Compound & Symmetry & Case & Theory & Remark & Result \\
\hline
Hf2Ti3Rh & R-3m & - & DFT-LDA & doubtful: it includes the strain energy of another functional's geometry & ΔEf -0.34 eV atom⁻¹ \\
Nb3V2Zn & #65 & - & DFT-LDA & - & near-Fermi-level density of states (DOS, window half-width ≈ 0.4 eV) 1.201 states/eV per atom \\
Be3Zn2SeTe4 & #160 & -1.5% uniaxial strain parallel to [11-20] & DFT (r2SCAN) & - & mean atomic volume 23.6 Å³ per atom \\
Zn2GeO4 & #121 & - & DFT (PBEsol) & - & ΔEf -1.56 eV atom⁻¹ \\